Calculated properties

G0W0 with spin-orbit coupling gives SrBr2F in I4/mmm a calculated electronic band gap of 5.00 eV.

hybrid DFT (HSE06) gives the strontium beryllium nitride SrBe$_2$N$_2$ in I4/mcm a calculated electronic band gap of 3.06 eV.

r2SCAN+rVV10 predicts that ordered Na$_{0.5}$Li$_{0.5}$AsSe$_2$ in Pc has a calculated electronic band gap of 1.08 eV.

hybrid DFT (HSE06) predicts that the strontium platinum bromide SrPtBr$_6$ in R$\bar{3}$m has a calculated electronic band gap of 1.90 eV.

DD-r2SCANH with spin-orbit coupling predicts that calcium metaniobate (CaNb$_2$O$_6$) in Pbcn has a calculated electronic band gap of 6.16 eV.

DFT (r2SCAN) predicts that Li2AuIn2 in I41/amd has a calculated electronic band gap of 0.00 eV.

hybrid DFT (HSE06) gives Li4CdP2 in R3m a calculated electronic band gap of 1.84 eV.

DFT (r2SCAN) gives the potassium lithium bromide KLi$_2$Br$_3$ in Cmc2$_1$ a calculated electronic band gap of 5.05 eV.

hybrid DFT (HSE06) gives Lu$_2$TeS$_2$ in Immm a calculated electronic band gap of 2.47 eV.

hybrid DFT (HSE06) predicts that the lithium silver arsenide Li$_5$AgAs$_2$ in P$\bar{6}$m2 has a calculated electronic band gap of 0.08 eV.

DD-r2SCANH with spin-orbit coupling gives aluminium arsenate (AlAsO$_4$) in P3$_1$21 a calculated electronic band gap of 8.83 eV.

DD-r2SCANH with spin-orbit coupling gives Ti$_2$NbO$_2$N$_3$ in Cmcm a calculated electronic band gap of 2.04 eV.